stannite-type copper cobalt germanium sulfide, substitutional Ga on the Ge site (GaGe), site fraction 1/4 by r²SCAN+rVV10 (remark: not the ground state; doubtful: it includes the strain energy of another functional's geometry) → substitution energy -0.95 eV
LaYAgAl in P4mm, no. 99, substitutional Pb on the Al site (PbAl), site fraction 1/8 by r²SCAN+SOC → substitution energy -0.47 eV
PdAu4Ag4 in I4/mmm, no. 139, substitutional Li on the Ag site (LiAg), site fraction 1/12 by r2SCAN → substitution energy -0.92 eV
Nb2PtSi2 in C2/m, Au substituting for Pt, 1 in 6 by r2SCAN → substitution energy 1.77 eV
Rb2Cu2ZrS4 in P-1, no. 2, substitutional Sr on the Rb site (SrRb), site fraction 1/6 by r2SCAN → substitution energy -0.64 eV
ZrNi2Al5 in C2/m, no. 12, substitutional Hf on the Zr site (HfZr), site fraction 1/4 by HSE06 (remark: doubtful: it includes the strain energy of another functional's geometry) → substitution energy 0.43 eV
Ca6SnO8 in Fm-3m, no. 225, substitutional P on the O site (PO) (6-fold site), site fraction 1/16 by r2SCAN → substitution energy 8.27 eV
fergusonite lanthanum orthoniobate, substitutional Lu on the Nb site (LuNb), site fraction 1/4 by AM05 (remark: doubtful: it includes the strain energy of another functional's geometry) → substitution energy 3.25 eV
SbSeCl in P63mc, no. 186, substitutional Te on the Se site (TeSe), site fraction 1/18 by PET-OMat-S+D3(BJ) (machine-learned potential) → substitution energy 0.24 eV
ordered Ba0.5Sr0.25Ca0.25 in F-43m, no. 216, substitutional Zr on the Ca site (ZrCa), site fraction 1/8 by HSE06 (remark: doubtful: it includes the strain energy of another functional's geometry) → substitution energy 2.49 eV
Zr2Fe2In in P4/mbm, Na substituting for Zr, 1 in 12 by PBEsol → substitution energy 2.83 eV
YNb2Pd9 in P4/mmm, no. 123, substitutional W on the Nb site (WNb), site fraction 1/8 by HSE06 → substitution energy 2.50 eV
alpha-NiMoO4 in C2/m, Sb substituting for Ni (site 2 of 2), 1 in 4 by PBEsol → substitution energy 0.76 eV
trizinc dinitride (Zn3N2) in Ia-3, no. 206, substitutional As on the N site (AsN) (site 2 of 2), site fraction 1/16 by PBEsol → substitution energy 1.04 eV
Nb5Si3 in P63/mcm, Ga substituting for Si, 1 in 12 by HSE06 → substitution energy 0.71 eV
ordered Sn0.1875Si0.8125 in Cm, no. 8, substitutional As on the Si site (AsSi) (site 5 of 13), site fraction 1/26 by MS-PBEl (remark: doubtful: it includes the strain energy of another functional's geometry) → substitution energy 0.60 eV
fluorite-type PtIn2, substitutional Mo on the Pt site (MoPt), site fraction 1/8 by HSE06 (remark: doubtful) → substitution energy 4.05 eV
MgCdZn2O4 in I-4, Cu substituting for Cd, 1 in 5 by PBEsol → substitution energy 1.72 eV
NbNi7 in P-6m2, no. 187, substitutional Al on the Ni site (AlNi) (site 3 of 3), site fraction 1/21 by HSE06 → substitution energy -1.60 eV
wolframite-type gallium orthotantalate in P2/c, no. 13, substitutional Gd on the Ta site (GdTa), site fraction 1/4 by MACE-MPA-0 (machine-learned potential) → substitution energy 3.58 eV
LaPt4Ag in F-43m, no. 216, substitutional Pd on the Pt site (PdPt), site fraction 1/16 by MACE-MPA-0 (machine-learned potential) → substitution energy 0.20 eV
OsSbTe in P21/c, Ir substituting for Os, 1 in 16 by PBEsol → substitution energy -0.25 eV
BaSi6 in Cmcm, no. 63, substitutional In on the Si site (InSi) (site 2 of 3), site fraction 1/36 by r²SCAN+SOC → substitution energy 0.08 eV
bismuth orthosilicate (Bi4Si3O12) in I-43d, no. 220, substitutional Mg on the Si site (MgSi), site fraction 1/6 by HSE06 (remark: doubtful: it includes the strain energy of another functional's geometry) → substitution energy 6.92 eV
Pd2AuGa2 in P4/mbm, no. 127, substitutional Zn on the Au site (ZnAu), site fraction 1/6 by HSE06 (remark: doubtful: it includes the strain energy of another functional's geometry) → substitution energy -0.05 eV
NiCu7Zn4 in P-1, no. 2, substitutional Pt on the Cu site (PtCu) (next to 7 Cu, 2 Ni and 3 Zn), site fraction 1/14 by r2SCAN → substitution energy -0.68 eV
WC-type niobium(III) nitride in P-6m2, no. 187, substitutional Fe on the Nb site (FeNb), site fraction 1/18 by PBEsol → substitution energy 2.82 eV
4H(a)-tantalum(IV) selenide, substitutional Ga on the Ta site (GaTa) (site 3 of 3), site fraction 1/12 by PET-OMAD-S (machine-learned potential) (remark: doubtful: it includes the strain energy of another functional's geometry) → substitution energy 2.57 eV
Gd3YO6 in R-3, no. 148, substitutional Ti on the Y site (TiY) (site 2 of 2), site fraction 1/4 by PBEsol → substitution energy 2.23 eV
SrPtAgGa2 in Cmme, no. 67, substitutional Au on the Ag site (AuAg), site fraction 1/6 by HSE06 (remark: doubtful: it includes the strain energy of another functional's geometry) → substitution energy -0.72 eV
corundum-type diindium trioxide, substitutional Sr on the In site (SrIn), site fraction 1/16 by mBEEF (remark: doubtful: it includes the strain energy of another functional's geometry) → substitution energy -0.15 eV
Sc3Cu2Ga3 in Cmcm, Sn substituting for Ga (10-fold site), 1 in 18 by r2SCAN → substitution energy 0.29 eV